DFT results

With ωB97M(2)//PBE0-D3(BJ), we obtain for the gas-phase reaction AuCl(PEt3) → AuCl + PEt3 (remark: this method missed its lab check) a bond dissociation enthalpy, ΔH_298 of 309.8 kJ/mol. Calculations on the gas-phase reaction Si(OMe)3(iPr-amd) → Si(OMe)3 + iPr-amd (iPr-amd: N,N'-diisopropylacetamidinato) with r2SCAN-D4//PBE0-D3(BJ) (remark: not checked against measurements) yield a bond dissociation enthalpy, ΔH_298 of 388.2 kJ/mol. With ωB97M-V//PBE0-D3(BJ), we obtain for the gas-phase reaction Ni(CO)3(PH3) → Ni(CO)3 + PH3 (remark: this method missed its lab check) a bond dissociation enthalpy, ΔH_298 of 83.6 kJ/mol, a Gibbs free energy of reaction at 298 K and 1 bar of 41 kJ/mol, a Gibbs free energy of reaction at 500 K and 1 bar of 10 kJ/mol and a Gibbs free energy of reaction at 700 K and 1 bar of -20 kJ/mol. With ωB97M(2)//PBE0-D3(BJ), we obtain for the gas-phase reaction ZrCl(NH2)3 → Zr(NH2)3 + Cl (remark: not checked against measurements) a bond dissociation enthalpy, ΔH_298 of 507.8 kJ/mol. With ωB97M-V//PBE0-D3(BJ), we obtain for the gas-phase reaction WCl5(NH3) → WCl5 + NH3 (remark: this method missed its lab check; spin-orbit coupling is treated only roughly) a bond dissociation enthalpy, ΔH_298 of 115.1 kJ/mol, a Gibbs free energy of reaction at 298 K and 1 bar of 75 kJ/mol, a Gibbs free energy of reaction at 500 K and 1 bar of 48 kJ/mol and a Gibbs free energy of reaction at 700 K and 1 bar of 22 kJ/mol. Calculations on the gas-phase reaction PdCp2 → PdCp + Cp with PBE0-D3(BJ) (remark: not checked against measurements; a ground state's spin is unsure; a structure keeps a stray imaginary mode) yield a bond dissociation enthalpy, ΔH_298 of 248.5 kJ/mol and a reaction entropy ΔS_r (298 K, 1 bar) of 192 J/(mol K). With PBE0-D3(BJ), we obtain for the gas-phase reaction AlHF2 → AlHF + F (remark: not checked against measurements) a bond dissociation enthalpy, ΔH_298 of 631.4 kJ/mol and a reaction entropy ΔS_r (298 K, 1 bar) of 140 J/(mol K). Calculations on the gas-phase reaction BH2 → BH + H with ωB97M(2)//PBE0-D3(BJ) (remark: not checked against measurements) yield a bond dissociation enthalpy, ΔH_298 of 349.2 kJ/mol.